Calculated properties

Task: estimate the DFT-r2SCAN result for a slab model of the (110) surface of CaZnIn4 (≈13-Å-thick layer with the outermost Ca substituted by Li, indices in the ordered crystal's lattice basis).
Answer: density of electronic states g(E) within roughly 0.2 eV on either side of the Fermi level 0.340 states/eV per atom

Q: What does DFT (LDA) give for a substitutional N impurity at the O site (N(O)) (next to 1 As and 3 H) in NaH4AsO5 (P21/m) (with 10% nitrogen)?
A: The calculated largest energy gap near the Fermi level is 2.912 eV and the calculated E_LUMO − E_HOMO is 0.000 eV.

Q: What does DFT (LDA) give for the (100) face of HfTi2SiO8 (Imm2) (thickness t = 9.6 Å)?
A: The valence band maximum below the vacuum level is 7.64 eV.

Q: What does DFT-HSE06 give for Ni2Pt2TiSi3 (P2)?
A: The calculated band gap E_g is 0.00 eV.

Task: estimate the DFT-PBEsol result for the (11-20) face of CsAgSnCl6 (P312) (thickness t = 6.8 Å).
Answer: surface energy 0.17 J/m²

Q: What does DFT (LDA) give for a neutral O-site vacancy (V(O)) in MoOBr4 (I4) (30-atom supercell, referenced to the pure elements) (remark: doubtful: it includes the strain energy of another functional's geometry)?
A: The formation energy E_f is 3.41 eV.

Task: estimate the SG4 result for the (001) face of orthorhombic cesium permanganate (thickness t = 4.0 Å) (remark: doubtful: it includes the strain energy of another functional's geometry).
Answer: surface energy 0.06 J/m²

Task: estimate the LAK result for ordered V3As0.5P0.5 (Pm-3).
Answer: density of electronic states g(E) within roughly 0.4 eV on either side of the Fermi level 0.626 states/eV per atom

Q: What does DFT-r2SCAN give for the (100) face of BaBi5 (Immm) (thickness t = 7.6 Å)?
A: The calculated band gap E_g is 0.00 eV.

Task: estimate the rSCAN result for a substitutional Sb impurity at the As site (Sb(As)) in IrAsTe (P213) (1-in-8 replacement) (remark: doubtful: it includes the strain energy of another functional's geometry).
Answer: energy of substitution 0.35 eV

Q: What does r2SCAN+rVV10+SOC give for the (010) face of ZrTa2C3 (C2/c) (thickness t = 14.3 Å)?
A: The work function φ is 3.36 eV.

Q: What does r2SCAN+SOC give for Ta2Co (I4/mcm)?
A: The density of electronic states g(E) within roughly 0.4 eV on either side of the Fermi level is 0.863 states/eV per atom.

Q: What does DFT-PBEsol give for Al6P2As3Sb (Pmm2)?
A: The hole eff. mass (directional harmonic avg.) is 0.294 m_e, the Hill shear modulus is 39.16 GPa, the Hill-averaged Young's modulus is 99.60 GPa, the highest phonon frequency at q = 0 for the cell used in the calculation is 427.2 cm-1, the ν (Hill average) is 0.272 and the empirical Vickers hardness estimate is 5.913 GPa.

Q: What does DFT (LDA) give for TiAuAl (F-43m)?
A: The calculated band gap E_g is 0.72 eV.

Q: What does HISS+SOC give for the (010) face of Mg2TaN3 (C2/m) (thickness t = 9.2 Å) (remark: doubtful: it includes the strain energy of another functional's geometry)?
A: The surface energy is 3.48 J/m².

Q: What does AM05 give for CoCu3 (P-6m2)?
A: The density of electronic states g(E) within roughly 0.2 eV on either side of the Fermi level is 0.665 states/eV per atom, the mean carrier speed at the Fermi energy is 4.234 10⁵ m/s, the electron spin polarization in an energy window around E_F is -48.54 % and the largest local spin magnetic moment μ_spin is 1.507 Bohr magnetons.

Task: estimate the DFT-r2SCAN result for the (11-20) face of Mg2CoSn (P63/mmc) (thickness t = 8.8 Å).
Answer: density of electronic states g(E) within roughly 0.2 eV on either side of the Fermi level 0.754 states/eV per atom

Q: What does rev-vdW-DF2 give for Zn substituting for Al in MgLa2Al (P4/mmm) (1 in 8)?
A: The density of electronic states g(E) within roughly 0.4 eV on either side of the Fermi level is 0.897 states/eV per atom.

Task: estimate the SOGGA11 result for a substitutional N impurity at the S site (N(S)) (site 4 of 8) in Ta2WSnS8 (P1) (1-in-16 replacement) (remark: doubtful: it includes the strain energy of another functional's geometry).
Answer: energy of substitution 0.36 eV

Task: estimate the DFT-PBEsol result for the (100) surface of Sr2CaZn9 (C2/m) (13.5 Å film).
Answer: surface energy 0.74 J/m²

Q: What does SevenNet-0 (machine-learned potential) give for the (001) face of CoCu2 (P2/m) (thickness t = 18.5 Å)?
A: The surface energy is 1.53 J/m².

Q: What does rev-vdW-DF2 give for a neutral Ba-site vacancy (V(Ba)) in Ba2SnBi2 (P4/mbm) (30 atoms/cell)?
A: The density of electronic states g(E) within roughly 0.4 eV on either side of the Fermi level is 0.475 states/eV per atom.

Task: estimate the vdW-DF-cx result for a neutral Y-site vacancy (V(Y)) (14-fold site) in Y9In3O2 (P-3m1) (28 atoms/cell).
Answer: density of electronic states g(E) within roughly 0.4 eV on either side of the Fermi level 0.801 states/eV per atom

Task: estimate the rVV10 result for a sheet of Bi4Sb2S2Te7 (P1) (1 layer).
Answer: cleavage energy E_cl 0.41 J/m²

Q: What does DFT-r2SCAN give for I substituting for Te in Pb4SSe2Te (P2/m) (1 in 4)?
A: The energy of substitution is 0.32 eV.

Q: What does DFT-r2SCAN give for CaWO4 (C2/c)?
A: The a-axis length is 7.413 Å, the cell parameter along the b axis is 11.34 Å and the lattice parameter c is 5.243 Å.

Task: estimate the SG4 result for CuAuAgZn4 (P2/m).
Answer: density of electronic states g(E) within roughly 0.4 eV on either side of the Fermi level 0.259 states/eV per atom

Q: What does DFT-PBEsol give for ZrIrNiAl (F-43m)?
A: The density of electronic states g(E) within roughly 0.4 eV on either side of the Fermi level is 0.664 states/eV per atom.

Task: estimate the HSEsol result for HfCr3C2N2 (P-1).
Answer: density of electronic states g(E) within roughly 0.4 eV on either side of the Fermi level 0.210 states/eV per atom

Q: What does r2SCAN+rVV10 give for V substituting for Nb in FeNbGe2 (P4/nmm) (1 in 8) (remark: doubtful: it includes the strain energy of another functional's geometry)?
A: The energy of substitution is 0.72 eV.

Q: What does DFT-r2SCAN give for HfTiWGe6 (P2)?
A: The density of electronic states g(E) within roughly 0.4 eV on either side of the Fermi level is 0.298 states/eV per atom.

Task: estimate the DFT-HSE06 result for a substitutional Ag impurity at the Pt site (Ag(Pt)) (site 1 of 4) in Pt2Cu (P3m1) (1-in-24 replacement).
Answer: energy of substitution 0.63 eV